Simulation summary

Crystal & Space group & Case & Theory & Remark & Result \\
\hline
a-HfO$_{2}$ on a-In$_{3}$GaZn$_{2}$O$_{8}$ & - & model's 2 O atoms bonded to two Hf and one Ga in the amorphous HfO2 in a stack & PBEsol on HSE06 geometries & atoms' shifts narrowly missed their lab check; one small model of the interface & avg. initial-state O 1s CLS vs. mean BE in the a-HfO$_{2}$ interior 0.30 eV; lowest initial-state O 1s BE shift with respect to the average line position inside the a-HfO$_{2}$ 0.13 eV; maximum initial-state O 1s XPS chemical shift, measured from the mean peak position inside the amorphous HfO$_{2}$ 0.47 eV \\
amorphous In-Ga-Zn oxide (In:Ga:Zn = 5:1:3) & - & defect-free & r²SCAN with semicore states & such values missed their lab check; a learned potential made the glass & mean size of the quadrupole coupling C_Q of ⁶⁷Zn, highest of 6 quenched samples 22.6 MHz; 1σ spread of the average magnitude of the ⁶⁷Zn nuclear quadrupole coupling constant (C_Q) over 6 quenched structures 1.0 MHz; gallium-71 mean absolute C_Q (average of 6 quenched samples) 16.2 MHz; mean size of the quadrupole coupling C_Q of ⁷¹Ga, lowest of 6 quenched samples 12.4 MHz; mean size of the quadrupole coupling C_Q of ⁷¹Ga, highest of 6 quenched samples 19.2 MHz; 1σ configurational spread of the mean ⁷¹Ga quadrupole coupling magnitude C_Q among 6 quenched configurations 2.4 MHz \\
ordered AlSb$_{0.5}$As$_{0.5}$ & P$\bar{4}$m2, #115 & Ir$_{\mathrm{Al}}$ center, alloy with ordered site occupancies & G0W0 from r²SCAN + r²SCAN+rVV10 relaxation energies & spin-orbit coupling matters here, and is left out; less sure for a partly filled d or f shell; not converged with the cell's size; not checked against measurements & (+1/0) defect level above the top of the valence band 0.48 eV \\
CoSi2 & Fm-3m & randomly placed interstitial C atoms, 2.9 per 100 lattice sites, begun on the site that a DFT search chose & r²SCAN on PBEsol geometries & the interstitials may not be on their most stable site & per-interstitial energy change for a start instead from the site picked by a machine-learned interatomic potential 0.13 eV; change in energy per interstitial if begun instead near sites of Co, with those atoms pushed between the sites -0.06 eV \\
aqueous-phase silicon–nitrogen bond scission by H$_{3}$PO$_{4}$ with H$_{3}$O⁺ participation in silicon oxynitride modeled as the Si(OSiH$_{3}$)(NH$_{2}$)$_{2}$-NHSiH$_{3}$ cluster & - & explicit solvation by 3 extra waters, 1 molar etchant in preassociated form, associative channel & PBE0-D3(BJ)/SMD//B3LYP-D4 & this method missed its lab check; probably overstates the barrier, as another protonated group would leave first; ωB97M-V's Si-N barriers are far below those from measured etch rates & Gibbs energy of activation at 25 °C taken as the largest increase from the reactants or any preceding minimum 39.2 kJ mol⁻¹; log10 of the per-bond transition state theory rate in s⁻¹ at 25 °C with 1 M preformed etchant complex 5.9 \\
N on Si's site with added H near the interface of Si3N4 on Si(001) & - & 9.0 Å into the Si from interface 2 & HSE & one site in one model; one charge is only metastable; the passivant doesn't stay bonded at the defect; this method missed its lab check & (+1/0) charge transition level above the Si VBM -0.30 eV \\
amorphous In$_{2}$O$_{3}$ & - & O atom (bonded to 5 In; 2.48 Å from the defect) at an O vacancy holding two H (charge +2; as one H on metal and a hydroxyl; the missing O was bonded to 3 In; nearest metals In at 2.2 Å, In at 2.3 Å, In at 2.4 Å, In at 3.2 Å and In at 3.2 Å) & LAK on r²SCAN geometries & such values missed their lab check; a learned potential made the glass & ¹⁷O NMR quadrupolar coupling parameter C_Q -2.71 MHz \\
SiMe3Cl adsorbed on bare 4H-SiC(11-20) & - & coverage 0.93 per nm², intact & rev-vdW-DF2//r²SCAN+rVV10 & the same calculation in r2SCAN+rVV10 missed its lab check; at best metastable, as a reacted form is lower in r2SCAN+rVV10 & adsorption energy, negative when adsorption is favourable -0.82 eV \\
amorphous In-Ga-Zn oxide (In:Ga:Zn = 2:1:3) & - & 90 O atoms, defect-free, quenched sample 3 & r²SCAN & not checked against measurements; a learned potential made the glass & σ of the initial-state O 1s CLS over atoms 0.30 eV; lowest O 1s core-electron binding energy (CEBE) shift from the site average in the initial-state picture -0.66 eV; maximum initial-state O 1s binding-energy shift relative to the mean over these atoms 0.71 eV \\
polar-face SiO$_{2}$/4H-SiC structure with one C atom near the interface replaced by B & - & d = 6.4 Å into 4H-SiC, interface 1: SiO$_{2}$/Si-face 4H-SiC(0001) & TASK & one site in one model; the same calculation in HSE06 missed its lab check & ε(0/-1) − E$_{VBM}$, 4H-SiC 0.42 eV \\
the reaction Mo((CH3)3CN)2(N(CH3)2)2* → Mo((CH3)3CN)2(N(CH3)2)* + N(CH3)2* on Si-terminated tetragonal MoSi2(112) precovered with 2.4 N(CH3)2 per nm² & - & 1.65 nm² cell & harmonic transition-state theory on rev-vdW-DF2 & this method missed its lab check on clean surfaces' barriers; the surface itself rearranges; the layer rearranges into a higher form than its reference, and a lower one may exist; may be too fast, as any rise to the separated fragments isn't counted & log10(k$_{f}$/s⁻¹) at 200 °C 2.4; log10(k$_{f}$/s⁻¹) at 300 °C 4.1; log10(k$_{f}$/s⁻¹) at 400 °C 5.3; log10 of the probability of reaction per impinging gas molecule at 300 °C, provided the layer does not block it -1.6 \\
3R-MoS$_{2}$ & R3m, #160 & Mn$_{\mathrm{i}}$ center & r²SCAN+rVV10 with HSE06 band edges & a lower state may be missing; less sure for a partly filled d or f shell; a charge may not be stable & (+1/-1) defect level above the top of the valence band 1.36 eV; (+1/-1) defect level below the bottom of the conduction band 0.07 eV \\
amorphous Ga-Zn mixed oxide with a molar Ga-to-Zn ratio of 1:5 & - & Zn atom (bonded to 4 O at 1.92 to 2.13 Å), pristine, quenched model 5 & HSE06 on r²SCAN geometries & such values missed their lab check; a learned potential made the glass & ⁶⁷Zn quadrupole coupling constant (C_Q) 29.5 MHz \\
GaN(10$\bar{1}$0) + 12.2 Cl/nm² (adsorbed on the bare surface) & - & 0.99 nm² slab cell & r²SCAN+rVV10 & a rebuilt layer, which a real surface needn't reach & broken backbonds per supercell 16 \\
(001)-oriented monoclinic HfO$_{2}$ on amorphous SiO$_{2}$ & - & interstitial H (charge -1; 4.5 Å into the monoclinic HfO2 from the interface; nearest its centre are H at 0.0 Å, Hf at 2.0 Å and O at 2.1 Å) in a stack & PBEsol on HSE06 geometries & atoms' shifts narrowly missed their lab check; one small model of the interface & initial-state Hf 4f XPS shift produced by the defect at a single atomic site 2.0 Å from its center -0.35 eV; initial-state O 1s XPS shift produced by the defect at a single atomic site 2.1 Å from its center -0.51 eV; initial-state ΔBE(Hf 4f) due to the defect (avg. of 2 atoms, 2.1 Å from defect center) -0.25 eV; initial-state ΔBE(O 1s) due to the defect (avg. of 2 atoms, 2.2 Å from defect center) -0.28 eV; initial-state O 1s XPS shift produced by the defect at a single atomic site 2.3 Å from its center -0.15 eV; initial-state O 1s XPS shift produced by the defect at a single atomic site 2.4 Å from its center -0.19 eV \\
Sn_Ga-H complex near the a-Al$_{2}$O$_{3}$/a-InGaZnO$_{4}$ interface & - & 2.5 angstroms inside the InGaZnO$_{4}$ (amorphous) from interface 2 & TASK & one site in one model; shallow levels aren't counted; includes a wider rearrangement of the stack & equilibrium trap charge state with E$_{F}$ at E$_{v}$ of a-InGaZnO$_{4}$ 2 e; charge state of lowest formation energy at the conduction band minimum of amorphous InGaZnO$_{4}$ 0.00 e \\